{"formula": "ScAl7N8", "sg": "Cm", "case": "iron dopant on a scandium site (Fe_{Sc}), ordered phase of the alloy", "xc": "HSE06 hybrid DFT", "remark": "this method missed its lab check on levels", "PL FWHM (300 K, hole capture, initial charge -1) [eV]": 0.59}